Computed values

DD-PBE0 on HSE06 geometries gives Mo_Hf in m-HfO2 (charge -3, spin 1/2, about C1 symmetry, nucleus: Mo with 5 O at 2.04 to 2.27 Å and 1 Hf at 2.74 Å, part of the defect and with the most spin) (remark: transition-metal guests' couplings missed their lab check; this charge is never the stable one; the orbital term is left out, and may be large) an isotropic ⁹⁵Mo hyperfine coupling a of 112 MHz and an axial ⁹⁵Mo hyperfine coupling b (A∥ = a + 2b) of 23.5 MHz.